crystal  symmetry  functional  result  experiment
PbB2GeO6  R-3  PBE  formation energy -1.9 eV per atom  -
cubic cesium lead trichloride  Pm-3m, cubic  PET-OMat-S (machine-learned potential)  longitudinal speed of sound in a polycrystal 2.961 km/s; transverse speed of sound in a polycrystal 1.544 km/s; elastic Debye temperature 153.4 K  longitudinal speed of sound 2.594 km/s (cubic perovskite, 323 K, isotropic Hill average from single-crystal constants, pulse ultrasonic elastic constants), transverse speed of sound 1.166 km/s (cubic perovskite, single crystal, 323 K, isotropic Hill average from single-crystal elastic constants, ultrasonic pulse), Debye temperature 119 K (cubic perovskite, 323 K, from elastic constants, from Hill average velocities, pulse ultrasonic elastic constants)